First-principles data

Within a collision-limit estimate on r²SCAN-D4//PBE0-D3(BJ), the gas-phase reaction SiMe(OMe)3 → SiMe(OMe)2 + OMe (remark: not checked against measurements) is found to have a maximum possible log10 k∞ at 200 °C, k∞ in s⁻¹ of -33.3, a maximum possible log10 k∞ at 300 °C, k∞ in s⁻¹ of -24.1 and a maximum possible log10 k∞ at 400 °C, k∞ in s⁻¹ of -17.7. the gas-phase reaction BCl2(NEt2) → BCl2 + NEt2 was studied in a collision-limit estimate on CCSD(T)//PBE0-D3(BJ) (remark: not checked against measurements), where its maximum possible log10 k∞ at 200 °C, k∞ in s⁻¹ equals -37.6, its maximum possible log10 k∞ at 300 °C, k∞ in s⁻¹ equals -27.5 and its maximum possible log10 k∞ at 400 °C, k∞ in s⁻¹ equals -20.5. Within a collision-limit estimate on ωB97M(2)//PBE0-D3(BJ), the gas-phase reaction GaH2(OSiMe3) → GaH2 + OSiMe3 (remark: not checked against measurements) is found to have a maximum possible log10 k∞ at 200 °C, k∞ in s⁻¹ of -33.7, a maximum possible log10 k∞ at 300 °C, k∞ in s⁻¹ of -24.6 and a maximum possible log10 k∞ at 400 °C, k∞ in s⁻¹ of -18.2. Within a collision-limit estimate on r²SCAN-D4//PBE0-D3(BJ), the gas-phase reaction HfCl2(OiPr)2 → HfCl2(OiPr) + OiPr (remark: not checked against measurements) is found to have a maximum possible log10 k∞ at 200 °C, k∞ in s⁻¹ of -34.6, a maximum possible log10 k∞ at 300 °C, k∞ in s⁻¹ of -25.1 and a maximum possible log10 k∞ at 400 °C, k∞ in s⁻¹ of -18.4. the gas-phase reaction BBr3(NH2Me) → BBr3 + MeNH2 was studied in a collision-limit estimate on CCSD(T)//PBE0-D3(BJ) (remark: not checked against measurements), where its maximum possible log10 k∞ at 200 °C, k∞ in s⁻¹ equals 3.0, its maximum possible log10 k∞ at 300 °C, k∞ in s⁻¹ equals 5.7 and its maximum possible log10 k∞ at 400 °C, k∞ in s⁻¹ equals 7.6. Within a collision-limit estimate on ωB97M(2)//PBE0-D3(BJ), the gas-phase reaction [Mg(SMe)2]2 → 2 Mg(SMe)2 (remark: not checked against measurements) is found to have a maximum possible log10 k∞ at 200 °C, k∞ in s⁻¹ of -2.9, a maximum possible log10 k∞ at 300 °C, k∞ in s⁻¹ of 1.0 and a maximum possible log10 k∞ at 400 °C, k∞ in s⁻¹ of 3.7. Within a collision-limit estimate on ωB97M(2)//PBE0-D3(BJ), the gas-phase reaction Cu(nacnac)(PMe3) → Cu(nacnac) + PMe3 (nacnac: N,N'-dimethyl-2,4-pentanediiminato) (remark: not checked against measurements) is found to have a maximum possible log10 k∞ at 200 °C, k∞ in s⁻¹ of 1.3, a maximum possible log10 k∞ at 300 °C, k∞ in s⁻¹ of 4.3 and a maximum possible log10 k∞ at 400 °C, k∞ in s⁻¹ of 6.4. Within a collision-limit estimate on ωB97M(2)//PBE0-D3(BJ), the gas-phase reaction AlMe2(OSiH3) → AlMe(OSiH3) + Me (remark: not checked against measurements) is found to have a maximum possible log10 k∞ at 200 °C, k∞ in s⁻¹ of -21.8, a maximum possible log10 k∞ at 300 °C, k∞ in s⁻¹ of -15.1 and a maximum possible log10 k∞ at 400 °C, k∞ in s⁻¹ of -10.3. the gas-phase reaction Si(CH2tBu)F3 → SiF3 + CH2tBu was studied in a collision-limit estimate on CCSD(T)//PBE0-D3(BJ) (remark: not checked against measurements), where its maximum possible log10 k∞ at 200 °C, k∞ in s⁻¹ equals -25.5, its maximum possible log10 k∞ at 300 °C, k∞ in s⁻¹ equals -17.6 and its maximum possible log10 k∞ at 400 °C, k∞ in s⁻¹ equals -12.0. the gas-phase reaction TeH(nPr) → TeH + nPr was studied in a collision-limit estimate on ωB97M(2)//PBE0-D3(BJ) (remark: not checked against measurements; spin-orbit coupling is treated only roughly), where its maximum possible log10 k∞ at 200 °C, k∞ in s⁻¹ equals -6.4, its maximum possible log10 k∞ at 300 °C, k∞ in s⁻¹ equals -2.1 and its maximum possible log10 k∞ at 400 °C, k∞ in s⁻¹ equals 0.8. the gas-phase reaction B(NMe2)(OiPr)2 → B(NMe2)(OiPr) + OiPr was studied in a collision-limit estimate on CCSD(T)//PBE0-D3(BJ) (remark: not checked against measurements), where its maximum possible log10 k∞ at 200 °C, k∞ in s⁻¹ equals -38.5, its maximum possible log10 k∞ at 300 °C, k∞ in s⁻¹ equals -28.1 and its maximum possible log10 k∞ at 400 °C, k∞ in s⁻¹ equals -20.7. the gas-phase reaction CoCp(CO)(PEt3) → CoCp(CO) + PEt3 was studied in a collision-limit estimate on PBE0-D3(BJ) (remark: not checked against measurements), where its maximum possible log10 k∞ at 200 °C, k∞ in s⁻¹ equals 5.2, its maximum possible log10 k∞ at 300 °C, k∞ in s⁻¹ equals 8.0 and its maximum possible log10 k∞ at 400 °C, k∞ in s⁻¹ equals 9.8. Within a collision-limit estimate on PBE0-D3(BJ), the gas-phase reaction WOCl4(py) → WOCl4 + pyridine (py: pyridine) (remark: not checked against measurements) is found to have a maximum possible log10 k∞ at 200 °C, k∞ in s⁻¹ of 8.5, a maximum possible log10 k∞ at 300 °C, k∞ in s⁻¹ of 10.3 and a maximum possible log10 k∞ at 400 °C, k∞ in s⁻¹ of 11.5. the gas-phase reaction BH2(NEtMe) → BH2 + NEtMe was studied in a collision-limit estimate on PBE0-D3(BJ) (remark: not checked against measurements), where its maximum possible log10 k∞ at 200 °C, k∞ in s⁻¹ equals -40.1, its maximum possible log10 k∞ at 300 °C, k∞ in s⁻¹ equals -29.7 and its maximum possible log10 k∞ at 400 °C, k∞ in s⁻¹ equals -22.5. Within a collision-limit estimate on r²SCAN-D4//PBE0-D3(BJ), the gas-phase reaction ZrCp2Me2 → ZrCp2Me + Me (remark: not checked against measurements) is found to have a maximum possible log10 k∞ at 200 °C, k∞ in s⁻¹ of -7.5, a maximum possible log10 k∞ at 300 °C, k∞ in s⁻¹ of -2.9 and a maximum possible log10 k∞ at 400 °C, k∞ in s⁻¹ of 0.3. the gas-phase reaction BiH2(OiPr) → BiH2 + OiPr was studied in a collision-limit estimate on ωB97M-V//PBE0-D3(BJ) (remark: not checked against measurements), where its maximum possible log10 k∞ at 200 °C, k∞ in s⁻¹ equals -6.9, its maximum possible log10 k∞ at 300 °C, k∞ in s⁻¹ equals -2.5 and its maximum possible log10 k∞ at 400 °C, k∞ in s⁻¹ equals 0.5.